DFT results

r2SCAN+rVV10 run on clean (110) surface of tungsten, tetrakis(dimethylamido)hafnium adsorbed on a full inhibitor layer of 1,3-diisopropylimidazol-2-ylidene (bound by IiPr → C9H15N2* + ½ H2; 1.3 per nm²), less one molecule per cell,, 1.48 nm² cell finished: nearest-neighbour distance from the molecule's N to surface W = 2.23 Å, nearest-neighbour distance from the molecule's Hf to surface W = 3.06 Å, h(Hf) of the precursor above the uppermost heavy atom of the unperturbed layer = -0.8 Å, net QTAIM (Bader) charge of the adsorbed species = -0.27 e